{"formula": "rock-salt TlCl", "sg": "Fm-3m, cubic", "case": "neutral chlorine monovacancy, 32-atom simulation cell", "xc": "DFT-PBEsol", "remark": "doubtful: the k-mesh, or the interpolation on it, may be too coarse", "mean radial shift ⟨Δr⟩ of the defect's first neighbours (negative if inward) [angstrom]": 0.039, "largest displacement magnitude among host-lattice atoms [angstrom]": 0.043}